Calculated properties

orthorhombic Ti<sub>3</sub>Ru<sub>3</sub>Ir<sub>2</sub>RhAl<sub>3</sub> (Imm2) | optB88-vdW (remark: doubtful: it includes the strain energy of another functional's geometry) | energy of mixing from TiRuRhAl and TiRuIrAl in the F-43m structure: 0.486 meV/atom